Formula & Case & Functional & Remark & ΔE relative to the polar Pca2_1 phase [meV per formula unit] \\
\hline
Mo:Hf$_{0.5}$Zr$_{0.5}$O$_{2}$, tetragonal P42/nmc, 12.5% cation-site substitution with 6.25% cation-site vacancies as charge compensation & stress-free, Zr$_{14}$Hf$_{12}$Mo$_{4}$O$_{64}$ SQS supercell, one configuration & r2SCAN & the same calculation in r2SCAN+rVV10 missed its lab check; the tetragonal cell is distorted, and is tetragonal only on average & -20.5 \\
ZrO$_{2}$:Si (antipolar Pbca, 6.25% of cation sites, adjacent cation planes ⊥ polar-phase b filled sequentially) & fully relaxed Zr$_{30}$Si$_{2}$O$_{64}$ supercell & PBEsol & not checked against measurements & 9.1 \\
(Ga, Nb) co-doped monoclinic Hf$_{0.5}$Zr$_{0.5}$O$_{2}$ (P21/c) with 12.5% Ga and 12.5% Nb on the cation sites & stress-free, Hf$_{12}$Zr$_{12}$Ga$_{4}$Nb$_{4}$O$_{64}$ SQS supercell, one configuration & HSE06 on r2SCAN+rVV10 geometries & not checked against measurements & -63.4 \\
Er:ZrO$_{2}$ in the antipolar Pbca phase, 18.8 cation% Er, with compensating V_O on 4.69% of O sites & stress-free, Zr$_{26}$Er$_{6}$O$_{61}$ SQS supercell, one configuration & HSE06 on r2SCAN+rVV10 geometries & not checked against measurements; the polar phase is strongly distorted; a more distorted form of the stress-free polar phase is lower; the antipolar phase is strongly distorted; a more distorted form of the stress-free antipolar phase is lower & -7.0 \\